Crystal & Symmetry & System & Method & Remark & Result \\
\hline
Ti$_{2}$NbWCo$_{8}$ & Pmm2, #25 & neutral vacancy on the Ti sublattice (next to 12 Co, 2 Ti and 2 W), 24-atom cell & PBEsol & - & electronic density of states near the Fermi level (within about 0.4 eV) 1.451 states/eV per atom; maximum site-projected spin moment 0.005 Bohr magnetons \\
SnGe & P3m1 & In substituting for Sn (site 2 of 3), 1 in 12 & PBEsol & - & electronic density of states near the Fermi level (within about 0.4 eV) 0.158 states/eV per atom \\
TaMoS$_{2}$Se$_{2}$ & P$\bar{6}$m2, #187 & under -3% of biaxial strain in the (0001) plane (on the ordered crystal's own axes) & PBE+D3(BJ) & doubtful & electronic density of states near the Fermi level (within about 0.4 eV) 0.437 states/eV per atom \\
TiTaAl$_{2}$ & Pmmm, #47 & Mo substitutional on Ta, 1 in 8 & r2SCAN & - & electronic density of states near the Fermi level (within about 0.4 eV) 0.578 states/eV per atom \\
ordered Ba$_{0.5}$Ca$_{0.5}$Al$_{4}$ & Cmmm, #65 & Cs substitutional on Ba, 1 in 4 & WC & - & electronic density of states near the Fermi level (within about 0.4 eV) 0.290 states/eV per atom \\
ordered Ta$_{0.5}$Nb$_{0.5}$Co$_{3}$ & P4/mmm, #123 & - & revPBE & doubtful: the average over energy may be far from the value at the Fermi level itself, and can even change the other way & electronic density of states near the Fermi level (within about 0.4 eV) 1.067 states/eV per atom \\
LiPd$_{7}$ & Fm$\bar{3}$m, #225 & Cu substitutional on Li, 1 in 4 & PBEsol & doubtful & electronic density of states near the Fermi level (within about 0.4 eV) 1.177 states/eV per atom \\
HfTi2N3 & P2/m & neutral N vacancy (site 2 of 4), 24-atom cell & r²SCAN+SOC & - & electronic density of states near the Fermi level (within about 0.4 eV) 0.411 states/eV per atom \\